Simulation summary

r²SCAN run on K(H3PO4)(H2PO4) in P21/c finished: root-mean-square displacement of K along one axis at 298 K = 0.173 Å, root-mean-square displacement of H along one axis at 298 K = 0.197 Å, root-mean-square displacement of P along one axis at 298 K = 0.145 Å, root-mean-square displacement of O along one axis at 298 K = 0.181 Å
r²SCAN run on LaAsO₃ in P2₁/c finished: root-mean-square displacement of La along one axis at 298 K = 0.077 Å, root-mean-square displacement of As along one axis at 298 K = 0.074 Å, root-mean-square displacement of O along one axis at 298 K = 0.100 Å